r2SCAN predicts that an extra F atom in amorphous Ta50N32O18 (mean over cells, at the highest saddle of the easiest endless path) (remark: a learned potential made the glass) has a d_min(F–host) of 2.04 Å and a coordination number of F of 4.